DFT results

## Li3TlF6 (P-3c1)
r2SCAN results
total magnetic moment per atom: 0.0 μB/atom

## K3Si3B2O10Cl (I-4, #82)
r2SCAN results
total magnetic moment per atom: 0.0 μB/atom

## Sr2AgAuGe2 (P-6m2, #187)
PBE results
total magnetic moment per atom: 0.1 μB/atom

## CsNbWO6 (Ima2, #46)
r2SCAN results
maximum thickness-extensional electromechanical coupling k_t²: 17.4 %
maximum longitudinal piezoelectric strain coefficient: 37.1 pC/N
maximum longitudinal piezoelectric stress coefficient: 3.84 C/m²
maximum e31,f: 5.41 C/m²
g33,max: 56.9 mV m/N
(e31,f²/ε)_max: 58.2 GPa